Computed values

compound & symmetry & case & theory & remark & result \\
\hline
(10$\bar{1}$0)-oriented Cl$_3$CoTl surface & P6$_3$/mmc & t$_{film}$ = 11.7 Å & PBEsol & - & density of states within about 0.2 eV of the Fermi level 0.790 states/eV per atom; spin polarisation near the Fermi level -92.70 %; largest spin moment on one atom 2.430 μB \\
S$_3$Se$_5$Sn$_3$V & Pm & freestanding sheet, number of layers: 2 & rVV10 & - & density of states within about 0.2 eV of the Fermi level 0.288 states/eV per atom; spin polarisation near the Fermi level 56.22 %; largest spin moment on one atom 0.881 μB \\
Zr3IrGa5 & P-62m & - & HSE06 & - & density of states within about 0.2 eV of the Fermi level 0.286 states/eV per atom \\
Nb2Co2In & P4/mbm & - & vdW-DF & - & density of states within about 0.2 eV of the Fermi level 0.739 states/eV per atom \\
(10$\bar{1}$0)-oriented CuNb$_2$Zn$_3$ surface & P6$_3$/mmc & t$_{film}$ = 8.7 Å & BEEF-vdW & - & density of states within about 0.2 eV of the Fermi level 0.627 states/eV per atom \\
AgHfZr & P4/nmm & - & HSE06 & - & density of states within about 0.2 eV of the Fermi level 0.792 states/eV per atom \\
AlGd & - & thin film exposing the (110) face, roughly 8 angstroms thick & LDA & - & density of states within about 0.2 eV of the Fermi level 1.332 states/eV per atom; spin polarisation near the Fermi level -21.06 %; largest spin moment on one atom 7.041 μB \\
(010)-oriented CuSnZr surface & Pnma & t$_{film}$ = 6.5 Å & PBEsol & - & density of states within about 0.2 eV of the Fermi level 0.783 states/eV per atom \\
(001)-oriented Cu$_4$Ni$_4$Pd surface & I4/mmm & t$_{film}$ = 5.3 Å & optPBE-vdW & - & density of states within about 0.2 eV of the Fermi level 1.334 states/eV per atom; spin polarisation near the Fermi level -64.16 %; largest spin moment on one atom 0.563 μB \\
CoPTe & Pmn21 & (100) surface, 7.2 Å film & PBEsol & - & density of states within about 0.2 eV of the Fermi level 0.569 states/eV per atom \\
CuLaRuY & - & thin film exposing the (110) face, ~7 Å thick, outermost Cu replaced by Ni & vdW-DF & doubtful & density of states within about 0.2 eV of the Fermi level 0.636 states/eV per atom \\
(101)-oriented Rh$_5$Zn surface & P4/mmm & t$_{film}$ = 7.8 Å & HSE12s & - & density of states within about 0.2 eV of the Fermi level 0.751 states/eV per atom \\